Within r2SCAN, NaAl(CO3)2 (R-3, No. 148) is found to have a bulk modulus B of 81 GPa.

strontium fluoride (Pnma, No. 62) was studied in HSE06, where its calculated energy gap equals 9.54 eV.

When KAuF4 (I4/mcm) is measured, the density is 5.07 g/cm³ (KBrF4 type, powder, X-ray density). KAuF4 (I4/mcm) was studied in r2SCAN, where its mass density equals 5.07 g/cm³, its signed distance to the hull of all other phases (positive above) equals -109 meV atom⁻¹ and its cohesion energy equals 3.26 eV/atom.

Li2Be(NH2)4 (C2, No. 5) was studied in HSE06, where its enthalpy of formation equals -0.55 eV/atom.

LiPd2Zn (Fm-3m, No. 225) (no spin) was studied in r2SCAN, where its shear modulus of elasticity equals 55 GPa and its Young modulus equals 144 GPa.

NbCrSi (P-62m, No. 189) was studied in r2SCAN, where its total magnetic moment per atom equals 0.73 μB per atom.

Within PBEsol, LiSi2BO6 (P1, No. 1) is found to have an enthalpy of formation of -2.68 eV/atom.

CoMnS2 (P6_3mc, No. 186) was studied in r2SCAN, where its spontaneous magnetization equals 0.00 T and its min(E_non-FM) − EFM equals -214 meV per magnetic atom.